Calculated properties

bare TaN(100) (cubic, distorted), reaction [C6H6N]* + Ta(NMe2)5 → NMe2* + [C6H6N]Ta(NMe2)4* (Ta(NMe2)5 = pentakis(dimethylamido)tantalum) at a full inhibitor layer of aniline (bound by aniline → C6H6N* + ½ H2; 3.9 per nm²), A = 1.54 nm², P = 10 Pa | transition-state theory on rev-vdW-DF2//r2SCAN+rVV10 (remark: not checked against measurements; from a constrained structure, not a true saddle; its electronic state is in doubt; the final products' energy is unknown; the ideal slab's distortion is peculiar to this cell; with estimated vibrations) | log10 of the net rate per site in s⁻¹, ignoring competing reactions (150 °C) -94.0 | log10 of the net rate per site in s⁻¹, ignoring competing reactions (250 °C) -77.2 | log10 of the net rate per site in s⁻¹, ignoring competing reactions (350 °C) -65.7